Relaxed structures from a DFT study of P on S's site at the perfect screw dislocation in ZnS (F-43m)

They can include metastable forms and reference structures, such as a clean host or a free molecule. Learned potentials proposed many of the starting structures, and made any amorphous part.

The defect in the dipole's cell (PS287Zn288, net moment 1 μB), relaxed in r2SCAN:
576
Lattice="20.1315 -18.6379 1.9058 19.5898 18.6379 -1.9058 0 0 15.2456" pbc="T T T"
Zn 24.979 6.637 -0.654
Zn 13.946 9.663 -0.688
Zn 27.186 9.744 -0.747
S 24.981 8.969 -0.602
S 13.944 11.992 -0.639
S 22.782 5.848 -0.539
Zn 18.362 6.575 -0.531
S 18.362 8.908 -0.538
Zn 20.558 9.704 -0.511
S 20.547 12.036 -0.392
Zn 16.135 12.773 -0.434
Zn 22.741 12.832 -0.429
S 16.098 15.097 -0.177
S 22.693 15.162 -0.201
Zn 18.278 15.903 -0.125
S 1.877 -0.385 0.166
Zn 4.058 0.424 0.216
S 34.995 -0.45 0.348
Zn 37.18 0.357 0.255
Zn 11.925 -2.742 0.397
S 8.471 -0.35 0.408
S 4.031 2.749 0.442
S 29.688 -3.438 0.594
Zn 6.222 3.536 0.615
Zn 32.73 3.459 0.644
S 6.226 5.864 0.662
Zn 29.666 -5.787 0.771
Zn 30.502 0.379 0.768
S 32.716 5.795 0.787
S 30.518 2.702 0.852
Zn 8.435 6.61 0.882
Zn 10.636 9.714 0.946
Zn 28.296 6.617 1.021
Zn 9.797 -5.761 1.127
S 10.658 2.68 1.063
S 12.854 5.781 1.119
S 28.292 8.952 1.131
Zn 10.638 0.353 1.156
S 26.088 5.866 1.238
S 15.056 8.887 1.231
S 7.593 -6.556 1.31
Zn 12.868 3.444 1.266
Zn 26.085 3.538 1.284
Zn 15.057 6.554 1.277
Zn 23.868 9.736 1.321
S 9.811 -3.429 1.362
S 17.289 2.682 1.44
S 19.474 5.814 1.382
Zn 21.67 6.61 1.369
S 21.67 8.943 1.388
Zn 17.253 9.672 1.366
Zn 31.805 -2.73 1.538
S 28.337 -0.351 1.492
S 23.897 2.745 1.454
Zn 19.482 3.481 1.486
S 17.244 12.003 1.469
S 23.859 12.069 1.456
Zn 19.434 12.801 1.528
Zn 5.289 -2.666 1.637
S 15.134 -0.458 1.565
S 21.747 -0.386 1.729
Zn 17.32 0.352 1.651
Zn 23.928 0.419 1.676
Zn 21.574 15.934 1.737
S 19.389 15.128 1.76
S 19.678 -3.509 2.049
Zn 15.263 -2.763 2.07
Zn 21.866 -2.705 2.062
S 5.167 -0.359 2.104
S 38.304 -0.416 2.129
Zn 0.767 0.391 2.096
S 26.293 -3.45 2.214
Zn 19.752 -15.154 2.321
S 17.525 -6.633 2.342
Zn 19.716 -5.836 2.281
S 13.09 -3.555 2.308
Zn 28.458 -2.616 2.336
Zn 33.847 0.32 2.302
Zn 7.338 0.448 2.316
S 17.56 -15.951 2.37
S 19.747 -12.823 2.427
Zn 21.943 -12.027 2.438
S 21.946 -9.695 2.421
Zn 17.53 -8.963 2.444
S 24.14 -6.57 2.353
Zn 15.331 -12.077 2.532
Zn 24.144 -8.904 2.487
Zn 26.342 -5.789 2.465
S 31.671 -0.509 2.517
S 33.834 2.66 2.515
S 7.336 2.765 2.532
S 15.332 -9.746 2.577
Zn 13.111 -5.87 2.551
S 28.564 -9.693 2.677
S 30.769 -6.588 2.73
Zn 31.609 6.589 2.721
Zn 29.4 3.494 2.8
S 9.543 5.814 2.817
Zn 10.906 -8.915 2.864
Zn 9.54 3.479 2.923
S 29.403 5.827 2.9
S 11.742 8.912 2.882
S 10.907 -6.58 2.986
Zn 11.748 6.577 2.997
Zn 13.948 9.658 3.125
Zn 27.186 9.744 3.064
Zn 32.97 -5.874 3.167
Zn 6.472 -5.786 3.247
S 11.809 -0.52 3.213
S 13.974 2.65 3.203
S 27.198 2.77 3.179
S 16.165 5.781 3.2
Zn 24.978 6.637 3.158
S 24.981 8.969 3.209
S 13.947 11.986 3.18
Zn 16.171 3.446 3.324
S 22.782 5.846 3.271
Zn 18.362 6.574 3.281
S 18.362 8.908 3.275
Zn 20.557 9.703 3.302
S 32.951 -3.558 3.428
Zn 8.59 -2.622 3.423
Zn 13.987 0.309 3.422
Zn 27.2 0.452 3.393
S 20.596 2.715 3.404
Zn 22.786 3.515 3.357
S 20.545 12.035 3.423
Zn 16.136 12.771 3.38
Zn 22.739 12.832 3.384
S 6.419 -3.449 3.495
S 18.447 -0.418 3.587
S 25.031 -0.36 3.601
Zn 20.632 0.387 3.614
S 16.098 15.095 3.639
S 22.689 15.161 3.616
Zn 35.121 -2.76 3.657
Zn 18.277 15.903 3.689
Zn 18.561 -2.736 3.934
S 16.38 -3.542 3.993
S 22.971 -3.478 4.004
S 1.88 -0.385 3.98
Zn 4.06 0.424 4.028
Zn 25.154 -2.667 4.067
Zn 37.178 0.355 4.065
S 20.864 -15.92 4.213
S 20.825 -6.603 4.201
Zn 16.415 -5.865 4.244
Zn 23.019 -5.807 4.236
Zn 11.926 -2.742 4.209
S 34.993 -0.454 4.156
S 8.47 -0.351 4.219
Zn 16.442 -15.187 4.297
Zn 23.055 -15.12 4.258
S 23.052 -12.79 4.346
Zn 18.635 -12.062 4.339
S 18.638 -9.729 4.347
Zn 20.833 -8.934 4.319
S 4.032 2.748 4.254
S 16.438 -12.853 4.421
S 25.254 -9.671 4.41
S 14.223 -6.647 4.445
S 27.456 -6.562 4.403
S 29.671 -3.431 4.355
Zn 6.222 3.535 4.427
Zn 25.25 -12.003 4.46
Zn 14.222 -8.974 4.496
Zn 32.727 3.452 4.453
S 6.226 5.863 4.474
Zn 27.46 -8.899 4.555
Zn 29.657 -5.766 4.585
Zn 30.495 0.36 4.569
S 32.714 5.789 4.598
S 12.014 -9.715 4.739
S 30.518 2.688 4.657
Zn 8.435 6.608 4.694
Zn 28.294 6.619 4.835
Zn 10.634 9.714 4.756
Zn 9.797 -5.761 4.939
S 10.658 2.678 4.874
S 12.854 5.779 4.929
S 28.292 8.954 4.944
Zn 10.638 0.352 4.967
S 15.055 8.885 5.046
S 7.593 -6.556 5.12
Zn 12.868 3.442 5.077
Zn 26.083 3.54 5.097
S 26.087 5.868 5.05
Zn 15.056 6.552 5.089
Zn 23.868 9.734 5.132
S 9.811 -3.429 5.173
S 19.475 5.812 5.193
Zn 21.671 6.608 5.18
S 21.671 8.941 5.199
Zn 17.251 9.671 5.179
Zn 31.779 -2.737 5.333
S 28.33 -0.351 5.296
S 17.29 2.681 5.252
S 23.895 2.749 5.268
Zn 19.483 3.479 5.298
S 17.238 12.003 5.286
S 23.861 12.067 5.266
Zn 19.429 12.8 5.343
S 15.135 -0.458 5.377
Zn 5.286 -2.668 5.451
S 21.745 -0.385 5.543
Zn 17.322 0.35 5.463
Zn 23.924 0.424 5.492
S 19.374 15.127 5.581
Zn 21.562 15.931 5.553
S 19.67 -3.511 5.865
Zn 15.265 -2.763 5.882
Zn 21.854 -2.704 5.883
S 5.166 -0.361 5.917
S 38.302 -0.417 5.94
Zn 0.765 0.39 5.907
S 26.281 -3.451 6.017
Zn 19.751 -15.155 6.132
Zn 19.713 -5.837 6.094
S 13.091 -3.555 6.12
Zn 28.449 -2.623 6.109
Zn 33.842 0.315 6.108
Zn 7.337 0.445 6.128
S 17.558 -15.953 6.181
S 19.746 -12.824 6.238
Zn 21.941 -12.028 6.25
S 21.943 -9.696 6.232
S 17.522 -6.635 6.154
S 24.134 -6.572 6.163
Zn 15.329 -12.08 6.343
Zn 17.528 -8.965 6.255
Zn 24.141 -8.905 6.298
Zn 26.335 -5.787 6.275
S 31.667 -0.515 6.323
S 33.832 2.657 6.325
S 7.335 2.763 6.344
S 15.33 -9.749 6.389
Zn 13.111 -5.87 6.363
S 28.563 -9.695 6.487
S 30.764 -6.589 6.534
Zn 31.609 6.587 6.531
Zn 29.401 3.489 6.605
S 9.542 5.81 6.628
Zn 10.906 -8.914 6.675
Zn 9.54 3.476 6.735
S 29.404 5.824 6.709
S 11.739 8.907 6.691
S 10.907 -6.58 6.798
Zn 11.747 6.573 6.807
Zn 13.942 9.657 6.937
Zn 27.186 9.745 6.877
Zn 32.962 -5.874 6.977
S 11.809 -0.52 7.024
S 13.973 2.65 7.015
S 27.199 2.77 6.989
S 16.165 5.779 7.011
Zn 24.979 6.636 6.971
S 24.982 8.969 7.022
S 13.934 11.986 6.994
Zn 6.473 -5.787 7.059
Zn 16.171 3.445 7.136
S 22.782 5.847 7.084
Zn 18.362 6.572 7.092
S 18.363 8.906 7.086
Zn 20.558 9.701 7.112
S 32.941 -3.557 7.229
Zn 8.591 -2.622 7.234
Zn 13.987 0.309 7.233
Zn 27.203 0.45 7.202
S 20.597 2.716 7.218
Zn 22.787 3.516 7.172
S 20.547 12.033 7.232
Zn 16.122 12.769 7.196
Zn 22.741 12.83 7.194
S 6.42 -3.45 7.306
S 18.448 -0.418 7.401
S 25.033 -0.36 7.412
Zn 20.634 0.388 7.43
S 22.691 15.16 7.424
Zn 35.108 -2.761 7.465
S 16.055 15.094 7.468
Zn 18.247 15.898 7.509
S 16.38 -3.542 7.807
S 22.975 -3.477 7.817
Zn 18.561 -2.736 7.752
S 1.874 -0.387 7.793
Zn 4.055 0.421 7.84
Zn 25.163 -2.669 7.883
Zn 37.175 0.354 7.874
S 20.863 -15.921 8.025
S 20.824 -6.603 8.012
Zn 23.018 -5.805 8.047
Zn 11.926 -2.743 8.02
S 34.989 -0.454 7.965
S 8.47 -0.352 8.031
Zn 16.44 -15.189 8.108
Zn 23.053 -15.122 8.069
Zn 20.832 -8.934 8.13
Zn 16.415 -5.865 8.057
S 29.653 -3.431 8.124
S 4.028 2.745 8.066
S 16.437 -12.855 8.233
S 23.05 -12.792 8.158
Zn 18.634 -12.063 8.151
S 18.637 -9.73 8.159
S 25.251 -9.673 8.22
S 27.452 -6.565 8.209
Zn 6.219 3.531 8.239
Zn 25.248 -12.005 8.272
Zn 14.222 -8.975 8.308
S 14.223 -6.648 8.257
Zn 32.728 3.454 8.262
S 6.223 5.858 8.286
Zn 27.457 -8.901 8.365
Zn 29.651 -5.763 8.389
Zn 30.487 0.365 8.377
S 32.715 5.791 8.409
S 30.52 2.692 8.466
Zn 8.432 6.6 8.504
S 12.014 -9.716 8.55
Zn 28.296 6.617 8.645
Zn 10.626 9.7 8.566
S 10.657 2.678 8.686
S 12.853 5.78 8.741
Zn 9.797 -5.761 8.75
Zn 10.637 0.351 8.779
S 28.292 8.953 8.755
S 7.594 -6.556 8.932
Zn 12.867 3.443 8.888
Zn 26.089 3.535 8.909
S 26.089 5.865 8.863
Zn 15.056 6.553 8.9
S 15.054 8.885 8.856
Zn 23.869 9.734 8.944
S 9.812 -3.429 8.984
S 19.475 5.812 9.005
Zn 21.67 6.609 8.992
S 21.671 8.942 9.011
Zn 17.251 9.67 8.989
Zn 31.748 -2.733 9.117
S 28.333 -0.359 9.097
S 17.289 2.682 9.063
S 23.898 2.748 9.081
Zn 19.482 3.48 9.11
S 17.242 12.001 9.092
S 23.861 12.068 9.078
S 15.134 -0.458 9.188
Zn 19.432 12.798 9.15
Zn 5.287 -2.668 9.261
Zn 17.321 0.351 9.275
Zn 23.933 0.423 9.305
S 21.751 -0.385 9.358
S 19.38 15.125 9.382
Zn 21.567 15.932 9.359
S 19.679 -3.508 9.68
Zn 15.264 -2.762 9.694
Zn 21.867 -2.704 9.7
S 5.165 -0.362 9.728
Zn 0.757 0.385 9.72
S 26.307 -3.448 9.818
S 38.291 -0.421 9.753
Zn 19.75 -15.156 9.943
Zn 19.716 -5.835 9.907
S 13.091 -3.555 9.931
Zn 33.843 0.323 9.914
Zn 7.337 0.445 9.94
S 17.557 -15.954 9.992
S 19.745 -12.825 10.049
S 21.943 -9.696 10.043
S 17.525 -6.634 9.967
S 24.136 -6.571 9.972
Zn 28.512 -2.635 9.959
Zn 21.94 -12.028 10.061
Zn 17.529 -8.964 10.067
Zn 24.141 -8.904 10.109
Zn 26.338 -5.783 10.084
S 31.669 -0.507 10.126
S 33.834 2.662 10.136
Zn 15.33 -12.08 10.155
S 15.332 -9.748 10.2
Zn 13.111 -5.87 10.174
S 7.335 2.763 10.156
S 28.557 -9.706 10.296
S 30.746 -6.61 10.341
Zn 31.61 6.588 10.342
Zn 29.404 3.49 10.415
S 9.542 5.811 10.44
Zn 10.906 -8.915 10.486
Zn 9.54 3.477 10.547
S 29.405 5.824 10.521
S 11.739 8.91 10.504
S 10.907 -6.58 10.61
Zn 11.747 6.576 10.62
Zn 13.943 9.661 10.747
Zn 27.187 9.744 10.688
Zn 32.933 -5.888 10.79
S 11.809 -0.52 10.836
S 13.973 2.651 10.826
S 27.205 2.762 10.803
S 16.165 5.781 10.823
Zn 24.979 6.636 10.782
S 24.982 8.969 10.833
S 13.937 11.99 10.797
Zn 6.473 -5.786 10.87
Zn 16.17 3.446 10.947
S 22.782 5.848 10.896
Zn 18.362 6.574 10.903
S 18.363 8.907 10.896
Zn 20.558 9.702 10.924
Zn 8.591 -2.622 11.045
Zn 13.986 0.31 11.044
Zn 27.22 0.438 11
S 20.596 2.718 11.029
Zn 22.787 3.517 10.982
S 20.548 12.034 11.042
Zn 16.128 12.769 11
Zn 22.742 12.831 11.005
S 32.844 -3.568 11.06
S 6.421 -3.449 11.117
S 18.448 -0.417 11.211
S 25.048 -0.361 11.227
Zn 20.633 0.39 11.239
S 22.692 15.161 11.233
Zn 35.05 -2.763 11.295
S 16.077 15.095 11.252
Zn 18.263 15.901 11.306
S 16.38 -3.541 11.618
S 23.003 -3.472 11.634
Zn 18.561 -2.735 11.561
S 1.875 -0.387 11.602
Zn 25.2 -2.67 11.683
Zn 37.164 0.348 11.688
Zn 4.056 0.422 11.651
S 20.859 -15.925 11.836
S 20.832 -6.599 11.825
Zn 11.925 -2.742 11.831
S 34.971 -0.456 11.781
S 8.47 -0.351 11.843
Zn 16.442 -15.187 11.919
Zn 23.05 -15.125 11.881
Zn 20.836 -8.931 11.942
Zn 16.416 -5.864 11.868
Zn 23.028 -5.803 11.859
P 29.683 -3.413 11.92
S 4.029 2.746 11.877
S 16.438 -12.853 12.044
S 23.047 -12.795 11.969
Zn 18.636 -12.061 11.962
S 18.64 -9.728 11.97
S 25.247 -9.679 12.031
S 27.447 -6.585 12.016
Zn 6.22 3.533 12.05
Zn 25.245 -12.009 12.083
Zn 14.223 -8.974 12.119
S 14.224 -6.647 12.068
Zn 32.73 3.457 12.074
S 6.225 5.861 12.097
Zn 27.454 -8.913 12.176
Zn 29.632 -5.722 12.188
Zn 30.514 0.362 12.18
S 32.716 5.793 12.22
S 30.522 2.691 12.276
Zn 8.434 6.607 12.317
S 12.014 -9.715 12.362
Zn 10.634 9.718 12.38
S 10.658 2.679 12.497
Zn 28.296 6.617 12.456
Zn 9.797 -5.761 12.561
Zn 10.637 0.352 12.591
S 12.853 5.781 12.553
S 28.293 8.953 12.566
S 7.594 -6.556 12.744
Zn 12.867 3.444 12.7
Zn 26.088 3.536 12.716
S 26.089 5.865 12.673
Zn 15.056 6.555 12.711
S 15.055 8.887 12.665
S 9.811 -3.429 12.796
S 19.475 5.813 12.816
Zn 21.67 6.61 12.804
S 21.671 8.943 12.822
Zn 17.252 9.672 12.799
Zn 23.868 9.735 12.755
S 28.351 -0.35 12.933
S 17.289 2.683 12.874
S 23.898 2.748 12.891
Zn 19.481 3.481 12.921
S 17.243 12.003 12.9
S 23.861 12.069 12.889
Zn 31.692 -2.688 13.043
S 15.134 -0.457 12.999
Zn 19.434 12.801 12.961
Zn 5.289 -2.667 13.071
Zn 17.32 0.352 13.085
Zn 23.932 0.423 13.11
S 21.751 -0.384 13.166
S 19.384 15.128 13.188
Zn 21.57 15.934 13.168
S 19.681 -3.507 13.488
Zn 15.263 -2.762 13.504
Zn 21.868 -2.703 13.502
S 5.166 -0.36 13.539
Zn 0.76 0.388 13.53
S 26.381 -3.442 13.634
S 38.295 -0.419 13.561
Zn 19.718 -5.834 13.716
S 13.09 -3.555 13.743
Zn 33.855 0.335 13.744
S 17.554 -15.958 13.804
Zn 19.748 -15.158 13.755
S 17.527 -6.633 13.777
S 24.151 -6.563 13.786
Zn 7.338 0.447 13.751
S 19.746 -12.825 13.861
Zn 21.941 -12.026 13.872
S 21.948 -9.693 13.855
Zn 17.531 -8.963 13.878
Zn 24.146 -8.899 13.92
Zn 26.359 -5.787 13.891
Zn 28.567 -2.575 13.85
Zn 15.331 -12.078 13.966
S 15.333 -9.746 14.011
Zn 13.111 -5.87 13.985
S 31.67 -0.457 13.977
S 33.837 2.672 13.951
S 7.336 2.765 13.967
S 28.563 -9.698 14.11
S 30.76 -6.592 14.152
Zn 29.407 3.488 14.227
Zn 31.61 6.588 14.153
Zn 10.906 -8.914 14.298
S 9.543 5.813 14.252
S 29.405 5.824 14.332
S 11.742 8.913 14.317
S 10.907 -6.58 14.421
Zn 9.54 3.479 14.358
Zn 11.748 6.578 14.431
Zn 32.95 -5.866 14.597
S 11.809 -0.52 14.647
S 13.973 2.651 14.638
S 27.203 2.769 14.612
S 16.165 5.781 14.633
Zn 6.473 -5.786 14.681
Zn 27.205 0.454 14.831
S 20.596 2.718 14.839
Zn 16.17 3.446 14.758
Zn 22.786 3.517 14.792
S 32.942 -3.544 14.858
S 6.421 -3.449 14.928
Zn 8.592 -2.621 14.856
Zn 13.987 0.31 14.856
S 18.447 -0.417 15.021
S 25.041 -0.366 15.033
Zn 20.632 0.389 15.047
Zn 35.115 -2.755 15.091
S 16.38 -3.541 15.428
S 23.002 -3.475 15.432
Zn 18.561 -2.735 15.369
Zn 25.195 -2.675 15.485
S 20.862 -15.922 15.647
S 20.832 -6.599 15.635
Zn 16.446 -15.182 15.732
Zn 23.052 -15.121 15.691
Zn 16.415 -5.864 15.679
Zn 23.027 -5.805 15.668
S 23.051 -12.791 15.78
Zn 18.638 -12.059 15.773
S 18.641 -9.727 15.781
S 25.254 -9.671 15.843
Zn 20.836 -8.931 15.753
S 27.46 -6.563 15.838
S 16.44 -12.849 15.856
Zn 25.249 -12.003 15.894
Zn 14.223 -8.974 15.93
S 14.224 -6.647 15.879
Zn 27.46 -8.901 15.987
S 12.014 -9.715 16.173
